Calculated properties

Task: estimate the r2SCAN meta-GGA result for double perovskite Ca$_{2}$GaTaO$_{6}$.
Answer: volume per atom 11 A^3/atom

Task: estimate the r²SCAN+rVV10 result for LiGdZn2N16H32Cl8 (P2/m).
Answer: volume per atom 10 A^3/atom

Q: What does r²SCAN+rVV10 give for AgRhS$_{2}$ (#166)?
A: The volume per atom is 19 A^3/atom.

Q: What does r2SCAN meta-GGA give for LaY$_{5}$NiCuGe$_{4}$ (#13)?
A: The volume per atom is 23 A^3/atom.

Task: estimate the r2SCAN meta-GGA result for Cu$_{4}$Si (#198).
Answer: volume per atom 12 A^3/atom

Q: What does r²SCAN+rVV10 give for HfZr2Ge3Sb2Te (P4/nmm)?
A: The volume per atom is 21 A^3/atom.

Task: estimate the r2SCAN meta-GGA result for SrCuAs (#194).
Answer: volume per atom 22 A^3/atom

Task: estimate the r2SCAN meta-GGA result for SrRh3O6 (C2/m).
Answer: volume per atom 14 A^3/atom

Q: What does r2SCAN meta-GGA give for Ra$_{5}$BiSc$_{2}$O$_{7}$ (#123)?
A: The volume per atom is 22 A^3/atom.

Task: estimate the r2SCAN meta-GGA result for Mn$_{4}$AlB$_{5}$ (#63).
Answer: volume per atom 9 A^3/atom

Task: estimate the r2SCAN meta-GGA result for VNi$_{4}$Cu$_{2}$Pb (#119).
Answer: volume per atom 14 A^3/atom

Q: What does r2SCAN meta-GGA give for TiSi$_{2}$O$_{6}$ (#5)?
A: The volume per atom is 14 A^3/atom.

Q: What does r2SCAN meta-GGA give for Mn$_{2}$FeRh$_{3}$ (#164)?
A: The volume per atom is 14 A^3/atom.

Task: estimate the HSE06+D3 result for MgCdGe$_{2}$N$_{4}$ (#4).
Answer: volume per atom 12 A^3/atom

Task: estimate the r²SCANh result for Li$_{3}$CuTa$_{8}$O$_{22}$ (#146).
Answer: volume per atom 12 A^3/atom

Task: estimate the r²SCANh result for Ag$_{15}$Pd$_{2}$Ir$_{15}$S$_{32}$ (#6).
Answer: volume per atom 19 A^3/atom